First-principles data

Within DFT-HSE06, ordered Ga0.8Al0.2Sb0.8As0.2 (space group #119) is found to have an elastic stiffness c13 of 39.74 GPa, an elastic stiffness c33 of 90.58 GPa, an elastic stiffness c44 of 44.65 GPa, a polycrystalline Poisson's ratio ν (Hill average) of 0.238, a Vickers hardness (empirical model) of 5.460 GPa and a polycrystalline P-wave velocity of 4.501 km/s. Zr2VC2N (space group I4/mmm) was studied in BEEF-vdW, where its mean atomic volume equals 12 Å³ per atom. Within TASK, the gallium aluminum arsenide GaAl2As3 (space group #21) is found to have a computed energy band gap of 2.3 eV. MgCa2AsClI2 (space group #6) was studied in DFT-r2SCAN (remark: doubtful), where its hole effective mass (harmonic mean over directions) equals 1.174 m0.